| formula | space group | functional | lowest Γ-point phonon frequency excluding acoustic modes (imaginary reported as negative) [cm⁻¹] |
|---|---|---|---|
| tetragonal TiPt2Ni | P4/mmm, No. 123 | SevenNet-l3i5 (machine-learned potential) | 55.58 |